First-principles data

Task: estimate the DFT (PBEsol) result for rock-salt TiC (Fm-3m) (+1% uniaxial strain along [110]).
Answer: density of states within about 0.2 eV of the Fermi level 0.151 states/eV per atom, mean Fermi velocity 5.502 10⁵ m/s, energy relative to the unstrained cell 1.287 meV/atom and uniaxial stress, positive in tension 4.284 GPa

Q: What does MS-B86bl give for V3Nb (Cmcm)?
A: The density of states within about 0.2 eV of the Fermi level is 1.647 states/eV per atom.